Simulation summary

crystal  case  method  remark  quadrupole coupling eQVzz/h of ⁹¹Zr [MHz]  net spin on the atom (in its Voronoi cell) [electrons]
m-ZrO2  F(O)-N(O) pair, charge +1, spin 1/2, on the O site with 3 Zr at a mean 2.09 Å and the O site with 3 Zr at a mean 2.09 Å, about C1 symmetry, nucleus: Zr with 6 O at 2.06 to 2.30 Å and 1 N at 2.15 Å, 2.15 Å from the atom with the most spin  PBEsol on HSE06 geometries  this charge is never the stable one  -22.1  0.007